DFT results

| compound | symmetry | theory | permittivity at 633 nm (ε1) | permittivity at 633 nm (ε2) |
|---|---|---|---|---|
| Ca₄YPd₅ | P4/mmm, no. 123 | r²SCAN | -10 | 8.0 |
| Ca₂YGa₄ | Immm, no. 71 | r²SCAN | 1.6 | 21 |
| Hf₄O | Cmce, no. 64 | r²SCAN | 6.4 | 22 |
| Sc₃Ag₂Ga₃ | Cmcm, no. 63 | r²SCAN | -2.1 | 14 |
| LaY₂Sb₃ | Immm, no. 71 | r²SCAN+rVV10 | 9.1 | 11 |
| YAg₃ | I4/mmm, no. 139 | r²SCAN | -4.8 | 9.7 |
| InSbSe₄ | P2/m, no. 10 | r²SCAN+rVV10 | 8.1 | 4.5 |
| orthorhombic Er₅Si₄ | - | r²SCAN | 7.3 | 19 |
| Y2MoCoSi2C | Cm | r²SCAN | 4.6 | 19 |
| La₂AgAu₃ | Imm2, no. 44 | r²SCAN | -3.5 | 13 |
| Ca₂Zn₂Ga₃ | C2/m, no. 12 | r²SCAN | -5.3 | 24 |
| Ta₃Te₄Se₂ | C2/m, no. 12 | r²SCAN+rVV10 | 4.0 | 12 |
| Pd2Pt4Cu | C2/m | r²SCAN | -22 | 22 |
| Ba₃Au₄In₄ | Immm, no. 71 | r²SCAN | -9.0 | 11 |
| BaIn | I4/mmm, no. 139 | r²SCAN | -4.8 | 13 |
| Ba₃Ag₄Al₄ | I4̄3m, no. 217 | r²SCAN | -0.95 | 18 |
| RuAlSi | P1̄, no. 2 | r²SCAN | 19 | 11 |
| TiNiGa | P6₃/mmc, no. 194 | r²SCAN | 0.13 | 18 |
| Sc₂ZrInB | P4/mmm, no. 123 | r²SCAN | 9.7 | 14 |
| La2Mg4NiIr | Amm2 | r²SCAN | -1.1 | 21 |
| CrMnGaC | R3m, no. 160 | r²SCAN | 12 | 33 |
| Pd₄PtAg₃ | C2/m, no. 12 | r²SCAN | -11 | 17 |
| YAu₃ | Pmmn, no. 59 | r²SCAN | -9.5 | 16 |
| HfZrP₂ | P6₃mc, no. 186 | r²SCAN | -2.2 | 20 |
| Y4AuGa12 | Im-3m | r²SCAN | -9.5 | 32 |
| TiGaAl₄ | Cmc2₁, no. 36 | r²SCAN | -2.0 | 34 |
| Sr₂ZnSbO₆ | R3̄, no. 148 | r²SCAN | 0.86 | 0.87 |
| SrPd₄Au₂ | I4/mmm, no. 139 | r²SCAN | -2.7 | 17 |
| La₄Pt | I4/m, no. 87 | r²SCAN | -9.9 | 23 |
| Co₄Al₅Si | C2/m, no. 12 | r²SCAN | -4.2 | 11 |
| TaNi9Ge2 | P4/mmm | r²SCAN | -7.5 | 26 |
| Zr5Bi3N | P63/mcm | r²SCAN | 2.1 | 22 |